According to ωB97M-V/SMD//B3LYP-D4 with no outer waters, aqueous [Ta(C4H5NO4)(OH)3] (distorted octahedral, singlet, ligand bound by 1 amine N and 2 carboxyl O; ligand, in any protonation state: L-aspartate) has a lowest Wiberg bond order from Ta to the ligand's carboxyl O of 0.51, a highest Wiberg bond order from Ta to the ligand's carboxyl O of 0.57, a Wiberg bond order from Ta to the ligand's amine N of 0.38, a lowest Wiberg bond order from Ta to hydroxide of 0.96 and a highest Wiberg bond order from Ta to hydroxide of 1.01. According to ωB97M-V/SMD//B3LYP-D4 with no outer waters, [Ta(C4H2O4)(OH)3(H2O)](aq) (octahedral, singlet, ligand bound by 2 carboxyl O; ligand, in any protonation state: maleate) has a lowest Wiberg bond order from Ta to the ligand's carboxyl O of 0.57, a highest Wiberg bond order from Ta to the ligand's carboxyl O of 0.61, a lowest Wiberg bond order from Ta to hydroxide of 0.96, a highest Wiberg bond order from Ta to hydroxide of 0.99 and a Wiberg bond order from Ta to water of 0.29.